DFT results

Formula, Case, Functional, Shortest bond from adsorbate O to surface Ti [Å]
"tricarbonyl(2,3-dimethylbutadiene)ruthenium adsorbed on bare TiN(100)", "coverage 0.86 per nm², intact", vdW-DF2, 2.22